Computed values

Within LDA, the Ta2NbAl9 (100) surface (C2/m, no. 12) (film 6.8 angstroms in thickness) is found to have a calculated bandgap energy of 0.0 eV. Within HSE06@PBE, ordered Mg0.25Cd0.75Se0.5Te0.125S0.375 (Cm, no. 8) is found to have a calculated bandgap energy of 1.9 eV.